- an O vacancy with added S near the interface of amorphous HfO2 on amorphous InGa3Zn2O8, 0.2 Å into the amorphous HfO2 from interface 1: r²SCAN (remark: one site in one model; one charge is only metastable; the glass itself may hold the carrier; the passivant doesn't stay bonded at the defect; includes a wider rearrangement of the stack; an unsure charge correction; the same calculation in HSE06 missed its lab check) thermodynamic charge-state transition energy (+6/+5) measured from the valence band top of amorphous InGa3Zn2O8 2.12 eV
- N on O's site near the interface of amorphous Al2O3 on amorphous InGa3Zn2O8, 2.5 Å into the amorphous InGa3Zn2O8 from interface 1, at a site bonded to 2 Ga + 2 Zn: HISS (remark: one site in one model; a metastable level in HSE06; includes a wider rearrangement of the stack; not converged with the cell's size; an unsure charge correction; the same calculation in HSE06 missed its lab check) thermodynamic charge-state transition energy (+3/+2) measured from the valence band top of amorphous InGa3Zn2O8 2.47 eV